Calculated properties

| crystal | space group | case | method | work function [eV] |
|---|---|---|---|---|
| Y$_{2}$Pt$_{2}$In | P4/mbm, #127 | (100) surface, film 7.7 angstroms in thickness | r²SCAN+SOC | 3.3 |
| HfTa$_{3}$Si$_{2}$ | Fmm2, #42 | (110) surface, film 6.6 angstroms in thickness | HISS+SOC | 3.9 |